Computed values

Within r²SCAN+U, Cu₂TaF₈ (copper tantalum fluoride) in P-3m1, #164 is found to have a plasma frequency of 1.33 eV, a rms Fermi velocity of 2.51 ×10⁵ m/s, a resistivity times mean free path of 69.5 ×10⁻¹⁶ Ω m², a lowest plasma frequency of 0.27 eV, a highest plasma frequency of 2.28 eV and a resistivity times mean free path along best axis of 23.8 ×10⁻¹⁶ Ω m².
Sr₂MgZn₄Ge₃ (strontium magnesium zinc germanide) in P-4m2, #115 was studied in r2SCAN, where its interband ε2 (0.5 eV) equals 17, its interband ε2 (0.75 eV) equals 14, its interband ε2 (1 eV) equals 20, its interband ε2 (1.25 eV) equals 15, its interband ε2 (1.5 eV) equals 20 and its interband ε2 (2 eV) equals 22.